Simulation summary

CdZn2Se3 (space group Cc) by a fit to the RPA's screening (on r2SCAN's bands) → range-separation parameter of the model dielectric function 1.21 Å⁻¹
ordered Mg0.25Hg0.75Te (space group I-42m) by a fit to the RPA's screening (on r2SCAN's bands) → range-separation parameter of the model dielectric function 1.11 Å⁻¹
high-temperature BaGeO3 by a fit to the RPA's screening (on r2SCAN's bands) → range-separation parameter of the model dielectric function 1.34 Å⁻¹
cubic double perovskite Ba2ZnWO6 by a fit to the RPA's screening (on r2SCAN's bands) → range-separation parameter of the model dielectric function 1.45 Å⁻¹
Ba2Sb2O7 (space group Imma) by a fit to the RPA's screening (on r2SCAN's bands) → range-separation parameter of the model dielectric function 1.40 Å⁻¹
KNb3O8 (space group P21/m) by a fit to the RPA's screening (on r2SCAN's bands) → range-separation parameter of the model dielectric function 1.34 Å⁻¹
GeSi2Se6 (space group C2/c) by a fit to the RPA's screening (on r2SCAN's bands) → range-separation parameter of the model dielectric function 1.19 Å⁻¹
Lu2ZrO5 (space group Cmcm) by a fit to the RPA's screening (on r2SCAN's bands) → range-separation parameter of the model dielectric function 1.38 Å⁻¹
Na5H7Se4O18 (space group P-1) by a fit to the RPA's screening (on r2SCAN's bands) → range-separation parameter of the model dielectric function 1.35 Å⁻¹
LiCaAlF6 (space group P-31c) by a fit to the RPA's screening (on r2SCAN's bands) → range-separation parameter of the model dielectric function 1.48 Å⁻¹
Mg5CdS6 (space group P31m) by a fit to the RPA's screening (on r2SCAN's bands) → range-separation parameter of the model dielectric function 1.20 Å⁻¹
ordered MgSe0.5S0.5 (space group R-3m) by a fit to the RPA's screening (on r2SCAN's bands) → range-separation parameter of the model dielectric function 1.26 Å⁻¹
Cu2MgSiS4 (space group Pmn21) by a fit to the RPA's screening (on r2SCAN's bands) → range-separation parameter of the model dielectric function 1.28 Å⁻¹
monoclinic wolframite ScNbO4 by a fit to the RPA's screening (on r2SCAN's bands) → range-separation parameter of the model dielectric function 1.45 Å⁻¹
ottemannite Sn2S3 by a fit to the RPA's screening (on r2SCAN's bands) → range-separation parameter of the model dielectric function 1.27 Å⁻¹
Zn2Sn2SbP3 (space group C2) by a fit to the RPA's screening (on r2SCAN's bands) → range-separation parameter of the model dielectric function 1.19 Å⁻¹